Computed values

H_i near the o-HfO$_2$(100)/a-SiO$_2$ interface, 0.8 Å into the amorphous SiO2 from interface 2, bonded to 1 O at charge +1, bonded to 2 Hf at charge -1 | HSE06 (remark: one site in one model; a metastable level; the H stays a proton, with its electrons on the stack's own atoms; its depth differs with its charge; this method missed its lab check; includes rebonding) | vertical level above valence band of orthorhombic HfO2 (charge -1 to 0) 0.84 eV | E$_{relax}$ after vertical transition (-1 → 0) 2.34 eV | 1D configuration coordinate offset ΔQ, charge states 0/-1 8.6 amu^½ Å